Calculated properties

DFT-r2SCAN gives ZnIr7 in Fm-3m, cubic a lowest antisite pair formation energy of 0.46 eV.
DFT-r2SCAN predicts that Fe2Si (diiron silicide) in P-3m1, trigonal has a lowest antisite pair formation energy of 0.74 eV.
DFT-r2SCAN predicts that tau-Co21Ti2B6 has a lowest antisite pair formation energy of 0.48 eV.
r2SCAN+rVV10 gives stannite-type HgCu2GeTe4 a lowest antisite pair formation energy of 0.25 eV.
r2SCANh gives ZnTiN2 in Pna21 (elements: metals) a lowest antisite pair formation energy of 0.80 eV.
r2SCAN+rVV10 predicts that RhAuTe4 in P2/m, monoclinic has a lowest antisite pair formation energy of 1.08 eV.
r2SCAN+rVV10 gives PbLa3O in Pm-3m, cubic a lowest antisite pair formation energy of 3.04 eV.
DFT-r2SCAN predicts that CdCu2GeSeS3 in Cm, monoclinic has a lowest antisite pair formation energy of 0.35 eV.
DFT-r2SCAN predicts that Hf3Al4C6 in R-3m has a lowest antisite pair formation energy of 2.89 eV.
DFT-r2SCAN predicts that BiPt2Y5 in I4/mcm, tetragonal has a lowest antisite pair formation energy of 1.18 eV.
DFT-r2SCAN gives Fe16Hf6Si7 in Fm-3m, cubic a lowest antisite pair formation energy of 0.42 eV.
DFT-r2SCAN gives V2FeS4 in C2/m, monoclinic a lowest antisite pair formation energy of 0.07 eV.